[r2SCAN+rVV10 on rescaled r2SCAN geometries] AuAl2 [Fm-3m], Ar interstitial (Ar_i), p(Ar) = 1 bar, compound formation neglected (remark: not checked against measurements): common logarithm of the equilibrium Ar-to-host atom ratio in solid solution at 100 °C = -92.2, common logarithm of the equilibrium Ar-to-host atom ratio in solid solution at 400 °C = -54.0, common logarithm of the equilibrium Ar-to-host atom ratio in solid solution at 800 °C = -36.1